Computed values

PBEsol gives c-hafnium dioxide a total-energy difference E − E_P21/c of 62.38 meV atom⁻¹.

LDA gives rutile-type zirconium oxide [P4_2/mnm] (remark: doubtful: it includes the strain energy of another functional's geometry) a total-energy difference E − E_P21/c of 101.0 meV atom⁻¹.

LDA predicts that trigonal elemental selenium [P3_121] (remark: doubtful: it includes the strain energy of another functional's geometry) has a total-energy difference E − E_P21/c of -67.74 meV atom⁻¹.

LAK predicts that orthorhombic ZrSe2 (zirconium(IV) selenide) [Pca2_1] (remark: doubtful: it includes the strain energy of another functional's geometry) has a total-energy difference E − E_P21/c of 41.44 meV atom⁻¹.

PBE gives Sr2CaWO6 [Pmmn] (remark: doubtful: it includes the strain energy of another functional's geometry) a total-energy difference E − E_P21/c of 56.21 meV atom⁻¹.